Computed values

| crystal | case | theory | remark | result |
|---|---|---|---|---|
| Mn substituting for Ni at the Σ5 (210)[001] symmetric tilt grain boundary in fluorite NiSi2 | A = 1.30 nm² per solute | DFT (PBEsol) | not checked against measurements | impurity segregation energy at the most favourable site with respect to a substitutional lattice site in bulk NiSi2 (negative = exothermic) 0.11 eV |
| B substitution for Si at the Si-terminated NiSi2(111) ∥ O-terminated α-quartz SiO2(0001) CSL interface | most compressed Si site, solute density 1/0.88 nm⁻², coincidence cell 7:4, twist 19.1°, ε(SiO2) = 2.4%, 2.4% | r2SCAN meta-GGA | not checked against measurements; an idealized interface, with no sites tried inside the SiO2; the partner has distorted | E_seg relative to a substitutional site in bulk NiSi2 (negative if bound) -0.23 eV |